Simulation summary

[harmonic transition-state theory on r²SCAN+rVV10//rev-vdW-DF2] TiF4* dissociation to TiF3* + F* over H-precovered (17.6 nm⁻²), Si-terminated C54-TiSi2(111), lateral cell area: 1.36 nm² (remark: the same calculation in rev-vdW-DF2 missed its lab check on clean surfaces' barriers; the layer has a lower arrangement that the search missed; the surface itself rearranges; the layer rearranges into a higher form than its reference, and a lower one may exist; the search may have missed a lower arrangement of the layer; may include a further rebuilding of the surface; may be too fast, as any rise to the separated fragments isn't counted): base-10 logarithm of the reaction probability per incident gas molecule at 300 °C, if not blocked by the layer = -9.1
[HSE06 on r²SCAN geometries] amorphous In2O3 (a-In2O3), In atom (bonded to 6 O; 3.04 Å from the defect) at an O vacancy holding one H (charge +1; as H on metal; the missing O was bonded to 4 In; nearest metals In at 2.3 Å, In at 2.4 Å, In at 2.5 Å, In at 2.5 Å and In at 3.0 Å) (remark: such values missed their lab check, which had only other elements; a learned potential made the glass; the sign means little, as η is near 1): ¹¹⁵In NMR quadrupolar coupling parameter C_Q = 182 MHz
[RPBE] a single Nb adatom on Nb(100) (remark: the same calculation in r2SCAN+rVV10 missed its lab check on metal adatoms): E_ad, free-atom reference (negative for exothermic adsorption) = -6.093 eV
[DFT-r2SCAN] As1 B1 in No. 216, beryllium interstitial at the As-core 30-degree Shockley partial, Burgers vector 1/6⟨112⟩, line along ⟨110⟩, glide plane (111), core structure: glide set, with its core atoms paired along the line, one defect per 13.5 Å of line (remark: this method missed its lab check in Si): defect–dislocation binding energy for q = 0, positive for attraction = 2.98 eV